RPBE//r2SCAN+rVV10 gives the reaction O-InMe2* + H → O-InMe(CH2)* + H2 (hydrogen abstraction by a radical; following O-H* + InMe3 → O-InMe2* + CH4; the grafted In is bonded to one O and one OH of the surface) on α-cristobalite SiO2(101) with 4.9 single silanols per nm² (1.63 nm² cell) (remark: not checked against measurements) a reaction energy (from the separated reactants to the separated products) of -0.08 eV, a reaction energy (from the separated reactants to the adsorbed products, before desorption) of -0.05 eV and a desorption energy of the gaseous product of -0.03 eV.
RPBE//rev-vdW-DF2 gives the dissociation of adsorbed CH3C(O)CHCCHCH into adsorbed CH3C(O)CHCCHC and H on Ir(111) (remark: not checked against measurements) a reaction energy (each species adsorbed separately) of 0.09 eV.
RPBE//rev-vdW-DF2 predicts that C4* (star) → CCC* + C* on Ru(10-15) (star-C4: three bare carbon atoms around a fourth) (remark: not checked against measurements) has a reaction energy (each species adsorbed separately) of -1.13 eV.
RPBE//rev-vdW-DF2 predicts that MoOF$_{3}$(ads) → MoF$_{3}$(ads) + O(ads) on the Mo(110) surface (remark: this method puts whole depositions too far uphill) has a reaction energy (each species adsorbed separately) of -0.37 eV.
r2SCAN+rVV10//rev-vdW-DF2 gives surface decomposition of AlH$_{3}$Cl* to AlH$_{3}$* + Cl* on the Al termination of Al$_{3}$Ti(110) (remark: this method puts whole depositions too far uphill) a reaction energy (each species adsorbed separately) of 0.19 eV.
RPBE//rev-vdW-DF2 gives CH$_{3}$CH$_{2}$CHCH$_{2}$(ads) → CH$_{3}$CHCHCH$_{2}$(ads) + H(ads) on the Rh(211) surface (remark: not checked against measurements) a reaction energy (each species adsorbed separately) of -0.44 eV.
RPBE//rev-vdW-DF2 predicts that the reaction SiHCH2CHCH2* → SiCH2CHCH2* + H* on Ni-terminated δ-Ni2Si(100) (axes b < a < c) (remark: not checked against measurements) has a reaction energy (each species adsorbed separately) of -0.14 eV.
ωB97M-V//r2SCAN+rVV10 gives the reaction BuSH → SBu* + H* (by S-H scission, opening one of the surface's Si-Ge bonds; BuSH = butanethiol) on Si$_{0.5}$Ge$_{0.5}$(100)-(2×1) with the dangling bond of each dimer atom saturated by one H (slab cell with a surface area of 1.22 nm²) (remark: not checked against measurements; one random arrangement of the alloy) a reaction energy (from the separated reactants to the adsorbed products) of -0.81 eV.
r2SCAN+rVV10 predicts that the reaction SiHCl2* → SiHCl* + Cl* (decomposition of an adsorbed fragment; the group's Cl moves to a surface Si atom that is three or more bonds from its site, and its Si atom bonds to a surface Si atom that is two bonds from its site) at the two atoms of one dimer (Si-SiHCl2 and Si-H) on otherwise clean Si(001)-2×1 (2.36 nm² cell) (remark: not checked against measurements; a state with two lone dangling bonds may have a lower, spin-polarized form) has a reaction energy of -0.69 eV.
rev-vdW-DF2//r2SCAN+rVV10 predicts that the reaction [C4H12NSi]* + Mo(C6H6)2 → [C4H12NSi]Mo(C6H6)* + C6H6 at a full inhibitor layer of bis(dimethylamino)dimethylsilane (bound by SiMe2(NMe2)2 + H* → SiC4H12N* + C2H7N; 1.8 per nm²), less one molecule per cell, on amorphous Al2O3 with 7.2 OH per nm² (1.11 nm² cell) (remark: not checked against measurements; a structure isn't fully relaxed; one patch of a glass that a learned potential made; the slab has a lower form) has a reaction energy (from the separated reactants to the separated products) of 1.67 eV.
HSE06-D3(BJ)//r2SCAN+rVV10 gives the reaction O-H* + MoO2(acac)2 → O-MoO2(acac)* + Hacac (MoO2(acac)2 = bis(acetylacetonato)dioxomolybdenum) on amorphous MoO$_{3}$ with 4.1 OH/nm² (model of the native oxide on Mo) (slab cell with a surface area of 1.46 nm²) (remark: not checked against measurements; a structure isn't fully relaxed; one patch of a glass that a learned potential made) a reaction energy (from the separated reactants to the separated products) of -0.46 eV and a desorption energy of the gaseous product of 0.71 eV.
rev-vdW-DF2//r2SCAN+rVV10 predicts that the reaction PhCOOH → C7H5O2* + H* (by O-H scission; PhCOOH = benzoic acid) on pristine Cu(111) (slab cell with a surface area of 0.88 nm²) (remark: not checked against measurements) has a reaction energy (from the separated reactants to the adsorbed products, with the surface annealed) of -0.79 eV.